Task: estimate the ωB97M-V/C-PCM//B3LYP-D4 result for HF/H3PO4-induced Si–O scission in Si(OSiH3)F2-OSiH3 (a cluster mimicking SiO2) in aqueous medium (explicit solvation by 3 extra waters, 1 molar etchant in preassociated form, associative channel) (remark: this method missed its lab check; the change with temperature is unreliable).
Answer: log10(k_Eyring/s⁻¹) per bond at 80 °C with 1 mol/L pre-associated etchant 1.1 and log10(k_Eyring/s⁻¹) per bond at 160 °C with 1 mol/L pre-associated etchant 1.3

Q: What does r²SCAN-D4/SMD//B3LYP-D4 give for aqueous Ge–H oxidation of Ge, modeled by the cluster GeH(GeH3)2-H, with HO2⁻ as the oxidizing agent (concerted oxidation with 6 additional explicit waters, etchant concentration 1 mol L⁻¹) (remark: this method missed its lab check; the change with temperature is unreliable; ωB97M-V's barriers for Ge and SiGe are far above those from measured etch rates)?
A: The log10 of the pseudo-first-order Eyring rate constant per bond in s⁻¹ at 80 °C and 1 mol/L etchant is 0.4.

Q: What does LC-ωPBE-D3(BJ)/SMD//B3LYP-D4 give for the aqueous cleavage of the Si-O bond of Si(CH=CH2)(OH)2-OSiH3 (a cluster model of a low-k film or a silane's monolayer) by HF2⁻ (with 3 extra explicit water molecules and 1 M etchant, via an associative route) (remark: this method missed its lab check; the change with temperature is unreliable)?
A: The log10 of the pseudo-first-order Eyring rate constant per bond in s⁻¹ at 80 °C and 1 mol/L etchant is 2.7.

Q: What does ωB97M-V/C-PCM//B3LYP-D4 give for HF2⁻-mediated Si–N bond breaking in the SiF3-NHSiH3 cluster model of silicon nitride in water (no further explicit waters, etchant at 1 mol/L, associative path) (remark: this method missed its lab check; the change with temperature is unreliable; with so few waters the separated reactants lie too high, so the etchant seems too reactive; ωB97M-V's Si-N barriers are far below those from measured etch rates)?
A: The log10 of the pseudo-first-order Eyring rate constant per bond in s⁻¹ at 80 °C and 1 mol/L etchant is 6.4.

Task: estimate the PBE0-D3(BJ)/SMD//B3LYP-D4 result for the aqueous cleavage of the Sc-N bond of Sc(OH)2(H2O)-NHSc(OH)2(H2O) (a cluster model of ScN) by HF with H3O⁺ (3 further explicit waters, etchant at 1 mol/L, its parts already together, a path on which the metal first binds the new group) (remark: this method missed its lab check; the change with temperature is unreliable; rough, as its top isn't a saddle; the metal has fewer neighbors than in many solids, so may react far more easily than its film; the metal may hold too few waters; ωB97M-V's barriers on metals are below measured ones; forms with a further bridge, which can be much lower, were left out).
Answer: log10(k_Eyring/s⁻¹) per bond at 80 °C with 1 mol/L pre-associated etchant 3.5

Q: What does LC-ωPBE-D3(BJ)/SMD//B3LYP-D4 give for the aqueous cleavage of the Si-As bond of SiH2(OH)-AsH2 (a cluster model of arsenic-doped silicon) by water (direct mechanism in pure water, no adduct, 3 extra explicit H2O) (remark: this method missed its lab check; the change with temperature is unreliable)?
A: The base-10 logarithm of the per-bond Eyring rate (s⁻¹) in neat water at 80 °C is -0.5 and the base-10 logarithm of the per-bond Eyring rate (s⁻¹) in neat water at 160 °C is 0.7.

Task: estimate the r²SCAN-D4/SMD//B3LYP-D4 result for Si–N bond rupture upon HF attack on the silicon nitride model compound Si(NH2)2F-NH2 in aqueous media (with 3 extra explicit water molecules and 1 M etchant, via an associative route) (remark: this method missed its lab check; the change with temperature is unreliable; ωB97M-V's Si-N barriers are far below those from measured etch rates).
Answer: log10 of the pseudo-first-order Eyring rate constant per bond in s⁻¹ at 80 °C and 1 mol/L etchant 8.9

Q: What does LC-ωPBE-D3(BJ)/SMD//B3LYP-D4 give for the aqueous-phase reaction of F⁻ with Si(SiH3)2F-SiH3 (Si cluster model) that breaks the Si-Si bond (with 3 extra explicit water molecules and 1 M etchant, via an associative route) (remark: this method missed its lab check; the change with temperature is unreliable)?
A: The log10 of the pseudo-first-order Eyring rate constant per bond in s⁻¹ at 80 °C and 1 mol/L etchant is -2.8.

Q: What does r²SCAN-D4/SMD//B3LYP-D4 give for the aqueous cleavage of the Ge-O bond of GeCl(OH)2-OGeH3 (a cluster model of GeO2) by water (3 further explicit waters, in pure water, associative path) (remark: this method missed its lab check; the change with temperature is unreliable)?
A: The base-10 logarithm of the per-bond Eyring rate (s⁻¹) in neat water at 80 °C is 7.7 and the base-10 logarithm of the per-bond Eyring rate (s⁻¹) in neat water at 160 °C is 7.1.

Task: estimate the ωB97M-V/C-PCM//B3LYP-D4 result for the aqueous cleavage of the Hf-N bond of Hf(OH)3-NH2 (a cluster model of the oxidised surface of a nitride of Hf) by HF with H3O⁺ (3 further explicit waters, etchant at 1 mol/L, its parts already together, a path on which the metal first binds the new group) (remark: this method missed its lab check; the change with temperature is unreliable; the metal has fewer neighbors than in many solids, so may react far more easily than its film; the metal may hold too few waters; ωB97M-V's barriers on metals are below measured ones).
Answer: log10(k_Eyring/s⁻¹) per bond at 80 °C with 1 mol/L pre-associated etchant 1.4

Q: What does ωB97M-V/C-PCM//B3LYP-D4 give for the breaking of the Si-O bond in a cluster model of SiO2, Si(OH)2F-OSi(OH)3, on reaction with OH⁻ in the aqueous phase (with 6 extra explicit water molecules and 1 M etchant, via an associative route) (remark: this method missed its lab check; the change with temperature is unreliable)?
A: The log10 of the pseudo-first-order Eyring rate constant per bond in s⁻¹ at 80 °C and 1 mol/L etchant is 6.1.

Task: estimate the ωB97M-V/C-PCM//B3LYP-D4 result for the aqueous cleavage of the Si-O bond of Si(CH3)2(OH)-OSiH3 (a cluster model of a low-k organosilicate) by water (3 further explicit waters, in pure water, associative path) (remark: this method missed its lab check; the change with temperature is unreliable).
Answer: base-10 logarithm of the per-bond Eyring rate (s⁻¹) in neat water at 80 °C -9.0 and base-10 logarithm of the per-bond Eyring rate (s⁻¹) in neat water at 160 °C -6.7

Task: estimate the ωB97M-V/C-PCM//B3LYP-D4 result for the aqueous cleavage of the Si-O bond of SiH-O at a corner of the cage Si4O6, whose other corners bear H (a cluster model of hydrogen silsesquioxane) by HF (with 3 extra explicit water molecules and 1 M etchant, via an associative route) (remark: this method missed its lab check; the change with temperature is unreliable).
Answer: log10 of the pseudo-first-order Eyring rate constant per bond in s⁻¹ at 80 °C and 1 mol/L etchant 5.1

Task: estimate the LC-ωPBE-D3(BJ)/SMD//B3LYP-D4 result for peracetic acid oxidation of the Si-H bond of Si(OH)3-H in water (3 additional explicit water molecules, 1 M etchant, stepwise oxidation) (remark: this method missed its lab check; the change with temperature is unreliable).
Answer: log10 of the pseudo-first-order Eyring rate constant per bond in s⁻¹ at 80 °C and 1 mol/L etchant -6.6

Task: estimate the PBE0-D3(BJ)/SMD//B3LYP-D4 result for the Si(OH)3-SiH3 + HO2⁻ reaction in water (Si–Si bond oxidation, silicon cluster model) (4 additional explicit water molecules, 1 M etchant, stepwise oxidation) (remark: this method missed its lab check; the change with temperature is unreliable).
Answer: log10 of the pseudo-first-order Eyring rate constant per bond in s⁻¹ at 80 °C and 1 mol/L etchant 5.8

Q: What does PBE0-D3(BJ)/SMD//B3LYP-D4 give for Si–Si bond rupture in aqueous medium with OH⁻ as the etching species (silicon represented by the cluster SiF3–Si(SiH3)3) (with 3 extra explicit water molecules and 1 M etchant, via an associative route) (remark: this method missed its lab check; the change with temperature is unreliable)?
A: The log10 of the pseudo-first-order Eyring rate constant per bond in s⁻¹ at 80 °C and 1 mol/L etchant is 4.4.